Calculated properties

aqueous-phase [TiCl4(H2O)2]−, S = 1/2 state in an octahedral environment by B3LYP-D4/C-PCM with no outer waters => d_min(Ti–Cl) 2.361 angstrom, longest Ti–Cl bond length 2.440 angstrom, shortest Ti–O_w bond distance 2.175 angstrom, maximum Ti–O distance to coordinated water 2.199 angstrom